Computed values

Calculations on CoCuGeSi [Pm] (+1.6% [010] uniaxial strain) with MACE-MPA-0 (machine-learned potential) yield a volume of 13.3 Å³/atom.

Calculations on In2GaAlO6 [P-6m2] with GGA-PBEsol yield a mean electron effective mass of 0.23 m_e.